Simulation summary

Formula & Space group & System & Method & Calculated energy band gap [eV] \\
\hline
tetragonal CsNa$_{2}$SbSe$_{4}$ & I$\bar{4}$2m & [100] axis strained uniaxially by -0.8% & DD-r²SCANH & 3.44 \\